Task: estimate the DFT-PBE result for the (11-20) surface of ferroelectric LiTaO3 in R3c (5.1 Å film).
Answer: CBM depth below vacuum 2.3 eV

Q: What does DFT-PBEsol give for a nanosheet of SnGeSe2 in P21/m (1L)?
A: The CBM depth below vacuum is 4.0 eV.

Q: What does LAK give for the (110) facet of rock-salt KH (15.9 Å thick film)?
A: The CBM depth below vacuum is 0.6 eV.

Task: estimate the HSE06@PBE result for the (11-20) facet of NaYO2 in R-3m (5.1 Å thick film).
Answer: CBM depth below vacuum 1.7 eV

In the lab, ZrO2 (phase not stated) shows an electron affinity of 2.07 eV.
Q: What does DFT-PBE give for the (100) facet of ZrO2 in P42/nmc (7.2 Å thick film)?
A: The CBM depth below vacuum is 2.5 eV.

Q: What does DFT-PBE give for a (110) film of AlN (about 11 Å thick, with B for the outermost Al)?
A: The CBM depth below vacuum is 5.4 eV.

Q: What does PBE+D3(BJ) give for a nanosheet of SnPt3S8 in P-3m1 (2 ML)?
A: The CBM depth below vacuum is 4.9 eV.

Task: estimate the DFT-PBEsol result for the (010) surface of MgSnO2 in P21/m (7.0 Å film).
Answer: CBM depth below vacuum 2.9 eV

Q: What does DFT-PBEsol give for the (010) facet of InGaAlAs3 in Imm2 (8.2 Å thick film)?
A: The CBM depth below vacuum is 4.1 eV.

Task: estimate the PBE0@PBE result for the (11-20) facet of MgZnTe2 in P3m1 (6.7 Å thick film).
Answer: CBM depth below vacuum 2.7 eV

Measurements on SiO2 (amorphous) find an electron affinity of 0.9 eV (298 K).
Task: estimate the DFT-r2SCAN result for the (100) facet of SiO2 in Pna21 (12.7 Å thick film).
Answer: CBM depth below vacuum 4.2 eV

Q: What does DFT-PBE give for the (010) facet of GaB2N2As in Cm (9.1 Å thick film) (remark: doubtful: the cells may differ in a second way, such as a distortion that only some of them made, so their differences needn't come from the stated change)?
A: The CBM depth below vacuum is 3.9 eV.